Pb₅Se₄Te (P6₃/mmc) was studied in HSE06, where its calculated band gap equals 1.33 eV.

Within rVV10, RhNi3Al4 (P4/mmm) is found to have a calculated band gap of 0.00 eV.

CsTaCl₃ (P6₃/mmc) was studied in rSCAN, where its calculated band gap equals 0.00 eV.

Si₆CSn₄Ge (P1) (6 GPa) was studied in LAK, where its calculated band gap equals 0.32 eV.

Within BEEF-vdW, MgV3Fe8 (R3m) (on the lattice of MgTa3Fe8) (remark: doubtful) is found to have a calculated band gap of 0.00 eV.

Ru₄IrNiAl₆ (P4mm) was studied in r2SCAN, where its calculated band gap equals 0.00 eV.

Within r2SCAN, Ti₃Nb₃Ge₄ (Amm2) (ε_biax = +2% in the (001) plane) is found to have a calculated band gap of 0.00 eV.

MgRh₄CoGa₂ (P4/mmm) was studied in PBEsol+DMFT, where its calculated band gap equals 0.00 eV.